{"formula": "K2RbFrBrCl3", "sg": "Pm, #6", "xc": "LAK", "remark": "doubtful: it includes the strain energy of another functional's geometry", "excess enthalpy over a mechanical mixture of P2/m FrRbK2Cl4 and P2/m FrRbK2Br4 [meV/atom]": 1.425}